Calculated properties

| Formula | System | Method | Remark | Result |
|---|---|---|---|---|
| amorphous gallium zinc oxide (2:1 Ga:Zn) with one O replaced by F | at the position of a host O atom formerly bound to Ga (1.84 Å), Ga (1.86 Å) and Ga (1.89 Å) | HISS | a learned potential made the glass; not checked against measurements; one site in one model | reaction energy of filling the O vacancy (negative if favourable) (from ½F2, charge 0 when empty and +1 when filled, Fermi level at the conduction band minimum) -3.95 eV; reaction energy of filling the O vacancy (negative if favourable) (from ½F2, charge +2 when empty and +1 when filled, Fermi level at the conduction band minimum) -5.80 eV |
| amorphous indium zinc oxide (5:1 In:Zn) with one O replaced by F | on a threefold-coordinated O site with Zn (1.86, 1.98 Å) and In (2.04 Å) neighbors in the pristine host | HSE06 (relaxed in HSE06) | a learned potential made the glass; not checked against measurements; one site in one model | reaction energy of filling the O vacancy (negative if favourable) (from ½F2, charge 0 when empty and +1 when filled, Fermi level at the conduction band minimum) -3.71 eV; reaction energy of filling the O vacancy (negative if favourable) (from ½F2, charge +2 when empty and +1 when filled, Fermi level at the conduction band minimum) -4.38 eV |
| F on O's site in amorphous In-Ga oxide (In:Ga = 2:1) | at an O site originally bonded to Ga at 1.83 Å, In at 2.03 Å, In at 2.11 Å | HISS | a learned potential made the glass; not checked against measurements; one site in one model | reaction energy of filling the O vacancy (negative if favourable) (from ½F2, charge 0 when empty and +1 when filled, Fermi level at the conduction band minimum) -4.50 eV; reaction energy of filling the O vacancy (negative if favourable) (from ½F2, charge +2 when empty and +1 when filled, Fermi level at the conduction band minimum) -4.66 eV |
| amorphous indium gallium oxide (1:5 In:Ga) with one O replaced by F | on a threefold-coordinated O site with Ga (1.84, 1.87 Å) and In (2.09 Å) neighbors in the pristine host | DD-PBE0 | a learned potential made the glass; not checked against measurements; one site in one model; includes a lasting rearrangement of the glass | reaction energy of filling the O vacancy (negative if favourable) (from ½F2, charge 0 when empty and +1 when filled, Fermi level at the conduction band minimum) -3.70 eV; reaction energy of filling the O vacancy (negative if favourable) (from ½F2, charge +2 when empty and +1 when filled, Fermi level at the conduction band minimum) -6.18 eV |
| amorphous indium zinc oxide (1:2 In:Zn) with one O replaced by N | O site originally coordinated by three Zn at 1.92, 1.99 and 2.08 Å and one In at 2.10 Å | HSE06 (relaxed in HSE06) | a learned potential made the glass; not checked against measurements, and a related check on crystals missed; one site in one model | reaction energy of filling the O vacancy (negative if favourable) (from ½N2, charge 0 when empty and -1 when filled, Fermi level at the conduction band minimum) 1.17 eV; reaction energy of filling the O vacancy (negative if favourable) (from ½N2, charge +2 when empty and -1 when filled, Fermi level at the conduction band minimum) 1.40 eV |
| chlorine substituting for oxygen in amorphous indium gallium zinc oxide (In:Ga:Zn = 3:1:1) | at the position of a host O atom formerly bound to In (2.06 Å), In (2.06 Å) and In (2.17 Å) | HSE06 (relaxed in HSE06) | a learned potential made the glass; not checked against measurements; one site in one model | reaction energy of filling the O vacancy (negative if favourable) (from ½Cl2, charge 0 when empty and +1 when filled, Fermi level at the conduction band minimum) -1.59 eV |
| substitutional F at the O site in low-density amorphous InGaZnO4 (ρ = 4.75 g/cm³) | on a threefold-coordinated O site with Ga (1.83, 1.85 Å) and Zn (1.90 Å) neighbors in the pristine host | HSE06 (relaxed in HSE06) | a learned potential made the glass; not checked against measurements; one site in one model | reaction energy of filling the O vacancy (negative if favourable) (from ½F2, charge 0 when empty and +1 when filled, Fermi level at the conduction band minimum) -4.21 eV; reaction energy of filling the O vacancy (negative if favourable) (from ½F2, charge +2 when empty and +1 when filled, Fermi level at the conduction band minimum) -5.00 eV |
| N on O's site in amorphous In-Ga oxide (In:Ga = 1:1) | at an O site originally bonded to In at 2.05 Å, In at 2.06 Å, In at 2.09 Å | HISS | a learned potential made the glass; not checked against measurements, and a related check on crystals missed; one site in one model | reaction energy of filling the O vacancy (negative if favourable) (from ½N2, charge 0 when empty and -1 when filled, Fermi level at the conduction band minimum) 0.60 eV; reaction energy of filling the O vacancy (negative if favourable) (from ½N2, charge +2 when empty and -1 when filled, Fermi level at the conduction band minimum) -1.52 eV |
| amorphous gallium zinc oxide (1:5 Ga:Zn) with one O replaced by N | site average | DD-PBE0 | a learned potential made the glass; not checked against measurements, and a related check on crystals missed | reaction energy of filling the O vacancy (negative if favourable) (from ½N2, charge 0 when empty and -1 when filled, Fermi level at the conduction band minimum) -0.25 eV; reaction energy of filling the O vacancy (negative if favourable) (from ½N2, charge +2 when empty and -1 when filled, Fermi level at the conduction band minimum) -2.04 eV |
| nitrogen substituting for oxygen in amorphous indium gallium zinc oxide (In:Ga:Zn = 2:1:1) | on a fourfold-coordinated O site with Zn (1.91, 1.95 Å) and In (2.18, 2.28 Å) neighbors in the defect-free host | HSE06 (relaxed in HSE06) | a learned potential made the glass; not checked against measurements, and a related check on crystals missed; one site in one model | reaction energy of filling the O vacancy (negative if favourable) (from ½N2, charge 0 when empty and -1 when filled, Fermi level at the conduction band minimum) 0.19 eV; reaction energy of filling the O vacancy (negative if favourable) (from ½N2, charge +2 when empty and -1 when filled, Fermi level at the conduction band minimum) 0.34 eV |
| F on O's site in amorphous In-Zn oxide (In:Zn = 1:5) | at an O site originally bonded to Zn at 1.96 Å, Zn at 1.98 Å, Zn at 2.00 Å, In at 2.23 Å | r²SCAN | a learned potential made the glass; not checked against measurements; one site in one model | reaction energy of filling the O vacancy (negative if favourable) (from ½F2, charge 0 when empty and +1 when filled, Fermi level at the conduction band minimum) -4.94 eV; reaction energy of filling the O vacancy (negative if favourable) (from ½F2, charge +2 when empty and +1 when filled, Fermi level at the conduction band minimum) -4.66 eV |
| chlorine substituting for oxygen in amorphous indium gallium zinc oxide (In:Ga:Zn = 1:1:2) | oxygen position formerly bound to two zinc atoms at 1.94 and 2.00 Å, indium at 2.12 Å and gallium at 2.14 Å | r²SCAN | a learned potential made the glass; not checked against measurements; one site in one model | reaction energy of filling the O vacancy (negative if favourable) (from ½Cl2, charge 0 when empty and +1 when filled, Fermi level at the conduction band minimum) -1.84 eV; reaction energy of filling the O vacancy (negative if favourable) (from ½Cl2, charge +2 when empty and +1 when filled, Fermi level at the conduction band minimum) -2.50 eV |
| amorphous indium zinc oxide (1:3 In:Zn) with one O replaced by F | on a fourfold-coordinated O site with Zn (1.92, 2.15 Å) and In (2.17, 2.43 Å) neighbors in the defect-free host | HSE06 | a learned potential made the glass; not checked against measurements; one site in one model | reaction energy of filling the O vacancy (negative if favourable) (from ½F2, charge 0 when empty and +1 when filled, Fermi level at the conduction band minimum) -4.48 eV; reaction energy of filling the O vacancy (negative if favourable) (from ½F2, charge +2 when empty and +1 when filled, Fermi level at the conduction band minimum) -4.35 eV |
| amorphous gallium zinc oxide (1:1 Ga:Zn) with one O replaced by F | on a threefold-coordinated O site with Ga (1.80, 1.83 Å) and Zn (1.95 Å) neighbors in the pristine host | r²SCAN | a learned potential made the glass; not checked against measurements; one site in one model | reaction energy of filling the O vacancy (negative if favourable) (from ½F2, charge 0 when empty and +1 when filled, Fermi level at the conduction band minimum) -4.14 eV; reaction energy of filling the O vacancy (negative if favourable) (from ½F2, charge +2 when empty and +1 when filled, Fermi level at the conduction band minimum) -4.98 eV |
| N on O's site in amorphous In-Zn oxide (In:Zn = 2:1) | at an O site originally bonded to In at 2.13 Å, In at 2.17 Å, In at 2.18 Å, In at 2.24 Å | r²SCAN | a learned potential made the glass; not checked against measurements, and a related check on crystals missed; one site in one model; in a larger cell the conduction band may take its electrons | reaction energy of filling the O vacancy (negative if favourable) (from ½N2, charge +2 when empty and -1 when filled, Fermi level at the conduction band minimum) 3.14 eV |
| N on O's site in amorphous In-Ga-Zn oxide (In:Ga:Zn = 3:1:2) | mean over sites | DD-PBE0 | a learned potential made the glass; not checked against measurements, and a related check on crystals missed; the sites that gave a value needn't be typical | reaction energy of filling the O vacancy (negative if favourable) (from ½N2, charge 0 when empty and -1 when filled, Fermi level at the conduction band minimum) 0.70 eV; reaction energy of filling the O vacancy (negative if favourable) (from ½N2, charge +2 when empty and -1 when filled, Fermi level at the conduction band minimum) 0.07 eV |
| chlorine substituting for oxygen in amorphous indium gallium zinc oxide (In:Ga:Zn = 1:3:2) | site average | r²SCAN | a learned potential made the glass; not checked against measurements | reaction energy of filling the O vacancy (negative if favourable) (from ½Cl2, charge 0 when empty and +1 when filled, Fermi level at the conduction band minimum) -1.54 eV; reaction energy of filling the O vacancy (negative if favourable) (from ½Cl2, charge +2 when empty and +1 when filled, Fermi level at the conduction band minimum) -1.65 eV |
| F on O's site in amorphous In-Ga-Zn oxide (In:Ga:Zn = 2:1:2) | at an O site originally bonded to Zn at 1.98 Å, In at 2.08 Å, In at 2.09 Å | r²SCAN | a learned potential made the glass; not checked against measurements; one site in one model | reaction energy of filling the O vacancy (negative if favourable) (from ½F2, charge 0 when empty and +1 when filled, Fermi level at the conduction band minimum) -4.97 eV; reaction energy of filling the O vacancy (negative if favourable) (from ½F2, charge +2 when empty and +1 when filled, Fermi level at the conduction band minimum) -4.25 eV |
| fluorine substituting for oxygen in amorphous indium gallium zinc oxide (In:Ga:Zn = 2:3:1) | site average | DD-PBE0 | a learned potential made the glass; not checked against measurements | reaction energy of filling the O vacancy (negative if favourable) (from ½F2, charge 0 when empty and +1 when filled, Fermi level at the conduction band minimum) -3.79 eV; reaction energy of filling the O vacancy (negative if favourable) (from ½F2, charge +2 when empty and +1 when filled, Fermi level at the conduction band minimum) -4.99 eV |
| amorphous gallium zinc oxide (1:2 Ga:Zn) with one O replaced by N | original O-site coordination: 1 Ga + 3 Zn at 1.87, 1.99, 2.20 and 2.21 Å, respectively | HISS | a learned potential made the glass; not checked against measurements, and a related check on crystals missed; one site in one model | reaction energy of filling the O vacancy (negative if favourable) (from ½N2, charge 0 when empty and -1 when filled, Fermi level at the conduction band minimum) -0.56 eV; reaction energy of filling the O vacancy (negative if favourable) (from ½N2, charge +2 when empty and -1 when filled, Fermi level at the conduction band minimum) -2.53 eV |
| F on O's site in amorphous In-Ga-Zn oxide (In:Ga:Zn = 10:1:1) | at an O site originally bonded to Ga at 1.86 Å, In at 2.18 Å, In at 2.24 Å, In at 2.28 Å | DD-PBE0 | a learned potential made the glass; not checked against measurements; one site in one model; includes a lasting rearrangement of the glass | reaction energy of filling the O vacancy (negative if favourable) (from ½F2, charge 0 when empty and +1 when filled, Fermi level at the conduction band minimum) -4.58 eV; reaction energy of filling the O vacancy (negative if favourable) (from ½F2, charge +2 when empty and +1 when filled, Fermi level at the conduction band minimum) -4.79 eV |
| fluorine substituting for oxygen in amorphous indium gallium zinc oxide (In:Ga:Zn = 1:1:4) | where the host O had bonds of 1.84, 1.99, 2.18 and 2.25 Å to Ga, Zn, In and Zn, respectively | HSE06 | a learned potential made the glass; not checked against measurements; one site in one model | reaction energy of filling the O vacancy (negative if favourable) (from ½F2, charge 0 when empty and +1 when filled, Fermi level at the conduction band minimum) -4.35 eV; reaction energy of filling the O vacancy (negative if favourable) (from ½F2, charge +2 when empty and +1 when filled, Fermi level at the conduction band minimum) -4.77 eV |
| F on O's site in amorphous In-Ga-Zn oxide (In:Ga:Zn = 1:2:1) | at an O site originally bonded to Ga at 1.85 Å, Ga at 1.86 Å, In at 2.22 Å | HSE06 | a learned potential made the glass; not checked against measurements; one site in one model | reaction energy of filling the O vacancy (negative if favourable) (from ½F2, charge 0 when empty and +1 when filled, Fermi level at the conduction band minimum) -4.78 eV; reaction energy of filling the O vacancy (negative if favourable) (from ½F2, charge +2 when empty and +1 when filled, Fermi level at the conduction band minimum) -4.07 eV |
| fluorine substituting for oxygen in amorphous indium gallium zinc oxide (In:Ga:Zn = 5:1:3) | threefold O site in the pristine host, with Ga at 1.85 Å and Zn at 1.94 and 1.95 Å | r²SCAN | a learned potential made the glass; not checked against measurements; one site in one model | reaction energy of filling the O vacancy (negative if favourable) (from ½F2, charge 0 when empty and +1 when filled, Fermi level at the conduction band minimum) -4.85 eV; reaction energy of filling the O vacancy (negative if favourable) (from ½F2, charge +2 when empty and +1 when filled, Fermi level at the conduction band minimum) -4.33 eV |